Calculated properties

Crystal, Symmetry, System, Functional, Remark, Result, measured
Al13Os4, P-1, "Sn_Al (site 7 of 7), substitution level 1/26", r2SCAN+rVV10, -, average DOS within approximately ±0.4 eV of the Fermi level 0.207 states/eV per atom, -
NiSe, R3m, -, SevenNet-0 (machine-learned potential), -, ΔH_f -0.29 eV atom⁻¹, NiSe (phase not stated): formation enthalpy -14.7 kcal/mol (precipitated)
CoFe(010) slab, Cmme, d_slab = 4.0 Å, PBE, -, total magnetic moment per atom 2.27 μ_B/atom, -
NaNO2, Imm2, "W substituting for Na, 1 in 8", r²SCAN, -, total magnetic moment per cell 1 μ_B; maximum site-projected spin moment 0.125 μ_B, -
W2GeSi3, -, "(010) surface slab, t_film ≈ 12 Å, surface ∥ parent {110}_tet", r2SCAN+SOC, -, average DOS within approximately ±0.2 eV of the Fermi level 0.495 states/eV per atom, -
hafnium mononitride(10-10) slab, P63/mmc, d_slab = 10.8 Å, PBE, -, E_vac − E_F 3.13 eV, HfN (Fm-3m): work function 3.7 eV
W2MoS6, -, "v_W^× (site 2 of 2) in a sheet, periodic cell with 27 atoms", PBE, "doubtful: the moment doesn't fit the electron count, so bands are partly filled on this k-mesh", total magnetic moment per cell 0.896 μ_B; maximum site-projected spin moment 0.098 μ_B, -
Ba2ZrSnO6, P4/mmm, "N_O (next to 2 Sn), with 16.7% nitrogen", r²SCAN, -, "lattice parameter along the a axis 5.912 Å; length of lattice vector c 4.227 Å; doped-site bond distance d_avg, averaged over the 2 nearest neighbours 2.114 Å; volumetric strain based on volume per atom 1.911 %", -